First-principles data

## TiCoGa [R3m]
r²SCAN results
bulk resistivity times mean free path along the axis where the product is largest: 52.8 ×10⁻¹⁶ Ω m²

## YSbSe$_{3}$ [R$\bar{3}$]
HSE06 results
computed min. direct gap: 1.79 eV
computed SOC-corrected band gap: 1.49 eV
computed smallest same-k valence-to-conduction gap with SOC: 1.66 eV

## La$_{3}$RhC$_{4}$ [C2/m]
r²SCAN results
C 2p electron count per atom (filled states): 3.0
occupied C 2p band center relative to the Fermi level: -4.90 eV

## LaAl3Ge2 [P63/mmc]
r²SCAN results
Ge 4s electron count per atom (filled states): 1.3
occupied Ge 4s band center relative to the Fermi level: -8.55 eV
Ge 4p electron count per atom (filled states): 2.8
occupied Ge 4p band center relative to the Fermi level: -3.61 eV

## K$_{2}$TeCl$_{4}$ [I4/mmm]
r2SCAN+rVV10 results
normalized first moment of the occupied Cl 3p projected density of states about the VBM: -3.08 eV

## Ca$_{2}$Rh$_{2}$Zn [Immm]
r²SCAN results
C$_{44}$: 22.5 GPa
C$_{55}$: 30.9 GPa
C$_{66}$: 42.2 GPa

## Rb$_{3}$Li$_{2}$PuF$_{9}$ [P$\bar{3}$m1]
r2SCAN+U results
F 2p electron count per atom (filled states): 5.6
normalized first moment of the occupied F 2p projected density of states about the VBM: -2.41 eV

## LaFe$_{4}$Cm$_{3}$O$_{12}$ [Pm]
r2SCAN+U results
computed bandgap: 2.59 eV

## K$_{3}$Na$_{3}$CoF$_{8}$ [R$\bar{3}$m]
r2SCAN+U shifted to the HSE06 gap results
photon energy at which the direct absorption coefficient reaches 1 μm⁻¹: 7.28 eV
computed absorption onset relative to the band gap: 2.26 eV
photon energy at which the direct absorption coefficient reaches 10 μm⁻¹: 8.01 eV
optical absorption coefficient for vertical transitions at a wavelength of 589 nm: 0.00 per μm
η$_{max}$ of an ideal 0.5 μm thick solar cell (direct transitions only): 0.0 %

## YHfCu$_{2}$Ga$_{2}$ [P$\bar{6}$m2]
r²SCAN results
principal component of the electric field gradient at the yttrium site: -6.45 ×10²¹ V/m²
η$_{Q}$(Y): 0.00
principal component of the electric field gradient at the hafnium site: -4.46 ×10²¹ V/m²
η$_{Q}$(Hf): 0.00
absolute value of the nuclear quadrupole coupling constant of hafnium: 363 MHz
highest nuclear quadrupole resonance frequency of hafnium: 77.8 MHz

## SrMnAl$_{4}$ [Pmma]
r²SCAN results
C$_{11}$: 132 GPa
C$_{12}$: 45.9 GPa
C$_{13}$: 19.5 GPa
C$_{22}$: 113 GPa
C$_{23}$: 35.6 GPa
C$_{33}$: 69.3 GPa

## C$_{12}$H$_{14}$N$_{2}$S$_{6}$ [P$\bar{1}$]
r2SCAN+rVV10 results
elastic shear modulus: 5.9 GPa
tensile modulus: 15.3 GPa
lateral contraction ratio ν: 0.30
D$_{calc}$: 1.67 g/cm3
K: 11.9 GPa
A^U: 2.5

## Y8ZnAs3Te4 [R-3m]
r2SCAN+rVV10 results
real part of the dielectric function at 633 nm: 4.4
ε″(633 nm): 4.7

## Ag$_{3}$AsS$_{4}$ [I$\bar{4}$2m]
r²SCAN results
electron mass m* in the basal (ab) plane: 0.18 m0
m$_{e}$* along c: 0.19 m0

## Pd$_{5}$Ga [Cmmm]
r²SCAN results
interband part of Im ε(ω) at a photon energy of 3 eV: 11
interband part of Im ε(ω) at a photon energy of 5 eV: 5.8

## Mg$_{3}$RhAu$_{2}$ [P4/mmm]
r²SCAN results
orbital-resolved DOS at E$_{F}$ for Rh 4d (eV⁻¹ per Rh atom): 0.38
orbital-resolved DOS at E$_{F}$ for Au 5d (eV⁻¹ per Au atom): 0.053